Calculated properties

bare (10-10) face of Ru, recoil ejection of Ru from the surface, kick along the outward normal to the Ru atom, which has 8 Ru-Ru bonds to the surface and is outermost, 0.92 nm² cell at 0 K, one trajectory after a recoil of 8.388 eV; r²SCAN molecular dynamics; peak retarding force on the recoiling ruthenium atom 3.15 eV/Å; Ru rise at F_max 1.28 angstrom; off-normal flight angle at the point of Ru escape 2 °; lateral kinetic energy of the Ru atom as it clears the surface 0.00 eV; E_k(slab) when the Ru gets clear of the surface 0.36 eV; max. displacement in the slab as the Ru gets clear 0.09 angstrom